Computed values

Q: What does r2SCAN give for a (012) slab of Ti2Ta4Nb5 (#2)?
A: The specific surface energy is 2.37 J/m^2.

Task: estimate the r²SCAN+rVV10 result for Ba2TaS4 (#139).
Answer: largest local moment 0.26 μB, volume magnetization μ_0M 0.00 T, absolute spin polarisation at the Fermi level 0.00 % and E(lowest non-FM order) − E(FM) -23 meV per magnetic atom

Task: estimate the DD-r²SCANH with spin-orbit coupling result for CaZnF4 (#88).
Answer: calculated energy band gap 11.16 eV

Q: What does r2SCAN give for a (001) slab of PuNi2Ga (#51)?
A: The non-dissociative N2 adsorption energy with the r2SCAN functional is -0.48 eV.

Task: estimate the PBEsol result for Ni8Si (#139).
Answer: K_0 236 GPa

Task: estimate the r2SCAN result for Bi2O2(SO4) (#14).
Answer: mean atomic volume 15.8 Å³ per atom

Task: estimate the HSE06 result for Zn3InGaO6 (#160).
Answer: calculated minimum direct band gap 2.80 eV

Q: What does r²SCAN+rVV10 give for Sr2SnO4 (#55)?
A: The D_calc is 5.80 g/cm3, the energy relative to competing phases is 36 meV per atom and the E_coh is 5.36 eV per atom.

Task: estimate the r²SCAN+rVV10 result for NiIn24Si11S36 (#1) (remark: the magnetic order is undecided).
Answer: net magnetic moment μ 0.03 μ_B/atom

Task: estimate the r2SCAN result for Sc2MgC (#166) (NSP calculation).
Answer: D_calc 2.72 g/cm3, E_coh 4.79 eV per atom and Fermi-level density of states 0.683 per eV per atom

Q: What does HSE06 give for Tm2GeTe (#166) (remark: 4f levels left out)?
A: The calculated energy band gap is 0.00 eV.

Task: estimate the PBEsol result for NbNiAs (#62).
Answer: D_calc 9.04 g/cm3, energy relative to competing phases -31 meV per atom and Fermi-level density of states 0.19 per eV per atom

Task: estimate the r²SCAN, with faces that a learned potential relaxed and DFT didn't result for Zr5MnSb2 (I4/mcm).
Answer: energy of formation of a 5 nm nanocrystal based on surface slabs optimised with an ML potential instead of DFT -0.313 eV per atom

Task: estimate the HSE06+D3 result for CuHgSe2 (I-42d).
Answer: net magnetic moment μ 0.00 μ_B/atom

Q: What does r²SCAN+rVV10 give for a (100) slab of KSbO3 (#227)?
A: The ionisation energy is 6.26 eV.

Q: What does HSE06 give for Th3AsN3 (#148)?
A: The mean atomic volume is 21.6 Å³ per atom.

Task: estimate the r²SCAN+rVV10 result for SnTe2 (I4/mcm).
Answer: mean atomic volume 31.6 Å³ per atom

Task: estimate the r2SCAN result for a (114) slab of MnPd7As2 (#139).
Answer: work function φ 4.87 eV

Task: estimate the r2SCAN result for LiBiS2 (R-3m).
Answer: mean atomic volume 21.5 Å³ per atom

Task: estimate the r²SCAN+U result for CrTiF6 (I4/mmm).
Answer: mean atomic volume 15.5 Å³ per atom

Q: What does r²SCAN+rVV10 (on a learned potential's structures, which DFT didn't relax again where its forces were small, with any size correction from that potential's own relaxations) give for Cu2CdSnTe3S (#8) (ion: Cu, by: vacancy, directions: 1)?
A: The Cu vacancy migration barrier along the lowest-energy path is 1.04 eV.

Q: What does r2SCAN give for SrZrP2 (#166)?
A: The energy cost of the most favourable interchange of two atoms of different species is 1.97 eV.

Task: estimate the r²SCAN, against HSE06's band edges result for interstitial K (K_i) in pyrochlore Sc2Si2O7 (#227).
Answer: donor ionisation energy (E_C − E_D) 1.15 eV and deepest defect level measured from the nearest band edge 1.15 eV

Q: What does r2SCAN give for NaLi7Mg48Sc8O64 (#139)?
A: The D_calc is 3.62 g/cm3, the energy relative to competing phases is 29 meV per atom and the E_coh is 5.42 eV per atom.

Q: What does r2SCAN give for the (111) surface of NpIn3 (Pm-3m) (remark: on (111), O next to Np, H to In and Np)?
A: The r²SCAN barrier height ΔE‡ for dissociating adsorbed H2O is 0.73 eV, the r²SCAN co-adsorption energy of adjacent H2O fragments is -0.97 eV and the r2SCAN transition-state energy for H2O dissociation is -0.039 eV.

Q: What does r²SCAN+rVV10 give for La3Mg7In4 (#71)?
A: The weighted surface energy of the Wulff shape is 1.01 J/m^2, the surface area fraction of the dominant form on the equilibrium crystal shape is 19 %, the flatness of the minimum-surface-energy crystal shape is 1.054, the Wulff shape elongation is 1.07, the particle sphericity from the Wulff construction is 0.96 and the formation energy of a 5-nanometer particle is -0.163 eV per atom.

Task: estimate the r2SCAN result for LuThIr4 (#216).
Answer: mean formation energy of a set of vacancies 1.47 eV

In the lab, YPd (phase not stated) shows a formation enthalpy of -190 kJ/mol (298 K, high temperature calorimetry).
Q: What does r²SCAN+rVV10 give for YPd (#63)?
A: The formation energy is -0.91 eV per atom.

Task: estimate the r2SCAN result for Ti4NH (#109).
Answer: D_calc 4.61 g/cm3, energy relative to competing phases 7 meV per atom, E_coh 5.17 eV per atom and Fermi-level density of states 0.35 per eV per atom

Task: estimate the HSE06 result for NiSnO3 (R-3) (remark: without LO-TO splitting).
Answer: top zone-centre optical mode 649 1/cm

Task: estimate the HSE06 result for In4GeS4 (#205).
Answer: calculated energy band gap 2.02 eV

Task: estimate the r2SCAN result for NiGa2Se4 (#5).
Answer: mean atomic volume 23.8 Å³ per atom